Computed values

Calculations on the neutral point defect Sn_Mg (next to 12 Mg) in SnYMg₁₄ [P-6m2] (periodic cell with 32 atoms) with PBEsol yield an average DOS within approximately ±0.4 eV of the Fermi level of 0.522 states/eV per atom.
Calculations on WNiFe₂ [P4/mmm] with WC yield an average DOS within approximately ±0.4 eV of the Fermi level of 0.863 states/eV per atom, a DOS spin polarization near EF of -21.64 % and a highest spin magnetic moment among all atomic sites of 0.957 μ_B.
Calculations on the point defect Ge_Sn in Sn₂Ta [P3₂12] (1 of 18 replaced) with BEEF-vdW yield an average DOS within approximately ±0.4 eV of the Fermi level of 0.422 states/eV per atom.
With HSE06, we obtain for the neutral point defect Pd_Co in PdCoGe₄ [R-3m] (periodic cell with 24 atoms) an average DOS within approximately ±0.4 eV of the Fermi level of 0.281 states/eV per atom.
Calculations on the neutral point defect Va_Hf in V₄ZrHf [F-43m] (periodic cell with 24 atoms) with PBEsol yield an average DOS within approximately ±0.4 eV of the Fermi level of 1.430 states/eV per atom.
With r²SCAN+rVV10+SOC, we obtain for the neutral point defect Te_Sc (site 2 of 2) in Sc₃AsTe₂ [C2/c] (periodic cell with 36 atoms) an average DOS within approximately ±0.4 eV of the Fermi level of 0.470 states/eV per atom.
With GAM, we obtain for Pt substituting for Ir in Mn4IrCoSi2 [P-4m2] (1 in 4) (remark: doubtful) an average DOS within approximately ±0.4 eV of the Fermi level of 0.855 states/eV per atom, a DOS spin polarization near EF of -4.48 %, a net spin magnetization integrated over the cell of 33.97 μ_B and a highest spin magnetic moment among all atomic sites of 3.155 μ_B.
With PBEsol, we obtain for the point defect C_O (site 1 of 3) in Cu₃Sr₂O₅ [Cmmm] (C doping level: 20%) an average DOS within approximately ±0.4 eV of the Fermi level of 0.307 states/eV per atom.
Calculations on the point defect Ir_Pt in AlCuPtRh [F-43m] (1 of 8 replaced) with r2SCAN yield an average DOS within approximately ±0.4 eV of the Fermi level of 0.484 states/eV per atom.
Calculations on the neutral point defect Cu_Mn in GaMnCu₂Se₄ [I-42m] (periodic cell with 32 atoms) with r2SCAN yield an average DOS within approximately ±0.4 eV of the Fermi level of 0.443 states/eV per atom, a DOS spin polarization near EF of 35.13 %, a net spin magnetization integrated over the cell of 11.08 μ_B and a highest spin magnetic moment among all atomic sites of 4.130 μ_B.
With vdW-DF3-opt1, we obtain for Au₃Ag₅Rh [Imm2] an average DOS within approximately ±0.4 eV of the Fermi level of 0.513 states/eV per atom.
Calculations on W substituting for Mo in TiNbMo [P3m1] (1 in 9) with r²SCAN+rVV10 yield an average DOS within approximately ±0.4 eV of the Fermi level of 1.073 states/eV per atom.